When an AgAcSi(101) slab [I41md, #109] is calculated with r2SCAN, the surface energy γ is 1.1 J/m². We ran r2SCAN+D4 on a GeI2(013) slab [Pmmn, #59] (remark: perhaps lowered by a distortion) and found that its surface energy γ is 0.1 J/m². We ran r2SCAN on the (11-21) surface of Sm3Ni2RuAl3 [P-62m] (no spin) and found that its surface energy γ is 1.3 J/m². We ran PBE on a Pd2ScY(111) slab [Fm-3m, #225] and found that its surface energy γ is 1.2 J/m². We ran r2SCAN+rVV10 on the (0001) surface of YbCuBi [P63mc] and found that its surface energy γ is 1.3 J/m². We ran r2SCAN+rVV10 on the (001) surface of ThNBr [P4/nmm] and found that its surface energy γ is 0.2 J/m². When the (001) surface of Sr2Pt2In [C2/c] is calculated with r2SCAN, the surface energy γ is 0.9 J/m². When the (10-10) surface of AcNiAl [P-62m] (no spin) is calculated with r2SCAN, the surface energy γ is 1.0 J/m². We ran PBE on the (021) surface of C49 TiSi2 [Cmcm] and found that its surface energy γ is 1.6 J/m². We ran r2SCAN+rVV10 on the (001) surface of CsSiHS [P21/m] and found that its surface energy γ is 0.2 J/m². When a La2PbF2(01-12) slab [P-3m1, #164] is calculated with r2SCAN, the surface energy γ is 0.6 J/m². Experiment gives SiO2 (phase not stated) a mean surface energy of 0.3 J/m². When a SiO2(11-1) slab [C2/m, #12] is calculated with r2SCAN+rVV10 (remark: may be polar), the surface energy γ is 1.6 J/m². We ran PBE on a BaLiN(10-11) slab [P63/mmc, #194] and found that its surface energy γ is 0.0 J/m². When a NiBaGe2(010) slab [Cmcm, #63] (ISPIN = 1) is calculated with r2SCAN, the surface energy γ is 0.7 J/m². When the (110) surface of Ce2ReN3 [Immm] is calculated with r2SCAN+rVV10, the surface energy γ is 1.9 J/m². We ran PBE on a ReNb(221) slab [Pm-3m, #221] and found that its surface energy γ is 3.2 J/m². We ran r2SCAN+rVV10 on a ThPd3Se4(310) slab [Pm-3n, #223] and found that its surface energy γ is 0.9 J/m². When a BaLi2O2(001) slab [Pnma, #62] is calculated with r2SCAN, the surface energy γ is 0.7 J/m². When an Al3AuIr5Zr(001) slab [I4/mmm, #139] is calculated with r2SCAN, the surface energy γ is 1.8 J/m². When a Ta3CsSe6(0001) slab [P-62m, #189] (terminated at a different atomic plane) is calculated with PBE, the surface energy γ is 0.3 J/m². We ran PBE on a Ni2Ta(103) slab [I4/mmm, #139] (ISPIN = 1) and found that its surface energy γ is 2.6 J/m². We ran PBE on an In12Pt5(010) slab [Cmmm, #65] and found that its surface energy γ is 0.4 J/m². When a PbGeTe2(10-11) slab [R3m, #160] is calculated with r2SCAN+rVV10, the surface energy γ is 0.4 J/m². We ran r2SCAN on a Pt2Ba2H(10-11) slab [P-6m2, #187] (remark: perhaps lowered by a distortion) and found that its surface energy γ is 0.7 J/m². When an AlLiGeO4(211) slab [Imma, #74] is calculated with r2SCAN (remark: may be polar), the surface energy γ is 1.6 J/m². When the (001) surface of HgCo2S2 [I4/mmm] (no spin) is calculated with PBE, the surface energy γ is 0.0 J/m². We ran PBE on a RuTh(100) slab [Pm-3m, #221] (remark: perhaps lowered by a distortion) and found that its surface energy γ is 1.0 J/m². We ran r2SCAN+rVV10 on a CuBaSb(10-12) slab [P63/mmc, #194] and found that its surface energy γ is 0.8 J/m². We ran PBE on a PtPdBa2(211) slab [Fm-3m, #225] and found that its surface energy γ is 0.5 J/m². When an Al4V8C3N(0001) slab [P-3m1, #164] is calculated with r2SCAN, the surface energy γ is 2.5 J/m². We ran r2SCAN+rVV10 on a Ce4H7N7(310) slab [Cm, #8] and found that its surface energy γ is 0.7 J/m². When a TiLiCs4O4(100) slab [I-4, #82] is calculated with PBE, the surface energy γ is 0.0 J/m².